Calculated properties

## RbB2NbO6 [R-3], keeping the KB2NbO6 lattice
PBEsol results
remark: without LO-TO splitting
highest zone-center phonon: 1239 cm-1

## Cd2HgSTe2 [Cm]
r²SCAN results
remark: without LO-TO splitting
highest zone-center phonon: 254 cm-1

## A15 V3Pb
PBEsol results
remark: without LO-TO splitting
highest zone-center phonon: 241 cm-1

## D022 TaNi3, biaxially strained by -3.6% in the (001) plane
PBEsol results
remark: without LO-TO splitting
highest zone-center phonon: 291 cm-1